Crystal, System, Method, Remark, Bader charge of Si (ground state) [e], "Bader charge of Si (with the core hole, counting its charge) [e]"
F/a-SiO2 at 4.1 F atoms nm⁻², "surface Si atom (bonded to F and 2 O, and to O of the adsorbate; 1.2 Å below the adsorbate-free surface's top heavy atom) beside reacted butanal (inserted into a surface Si-O bond), surface concentration Γ = 0.69 nm⁻²", r²SCAN on r²SCAN+rVV10 geometries, "one small patch, and a learned potential made the glass; the surface is metastable, as it has a lower form; other products may be lower", 3.24, 3.54
unpassivated silicon (100) in the p(2×2) tilted-dimer structure, "surface Si atom (bonded to 3 Si, and to Cl of the adsorbate; 0.3 Å below the adsorbate-free surface's top heavy atom) beside reacted SiH3Cl (split into SiH3 (on Si) and Cl (on Si)), surface concentration Γ = 0.85 nm⁻²", r²SCAN on r²SCAN+rVV10 geometries, other products may be lower, 0.66, -0.51